| compound | space group | system | method | remark | root-mean-square displacement of the atoms from their lattice sites [Å] | largest principal strain against the perfect crystal at equal volume (in any cell, uncertain by up to 2 points) [%] |
|---|---|---|---|---|---|---|
| LaSi₂ | I4₁/amd | random substitution of silicon by lanthanum, Si-site fraction 9%, overall site fraction 6.2/100 | PBEsol | from only two cells; the lattice partly rebuilt itself on relaxing; a cell changed shape, which a film might not allow | 0.43 | 5.2 |
| SiY | Cmcm | vacancies created by randomly removing Si atoms, defect concentration 12% on the Si sublattice, 6.2 per 100 sites overall, FM starting configuration | PBEsol | relaxed without spin | 0.06 | 1.9 |
| Ir | Fm3̄m | random substitution of iridium by molybdenum, 12.0 defects per 100 lattice sites | PBEsol | - | 0.03 | 0.1 |
| RuAl | Pm-3m | randomly placed Sn atoms on Al sites, 6.1 per 100 lattice sites, or 12% of the Al sites | PBEsol | - | 0.04 | 0.1 |
| TiSi2 | Fddd | randomly placed Ar atoms on Si sites, 6.2 per 100 lattice sites, or 9% of the Si sites | PBEsol | many defects may have changed form on relaxing | 0.21 | 0.5 |
| Al | Fm3̄m | random substitution of aluminum by tantalum, 2.9 defects per 100 lattice sites | PBEsol | - | 0.04 | 0.5 |
| Al₂Cu | I4/mcm | random substitution of copper by platinum, Cu-site fraction 36%, overall site fraction 11.9/100 | PBEsol | - | 0.07 | 1.2 |
| RuSi | Pm-3m | randomly placed Cl atoms on Si sites, 6.1 per 100 lattice sites, or 12% of the Si sites | PBEsol | - | 0.14 | 0.6 |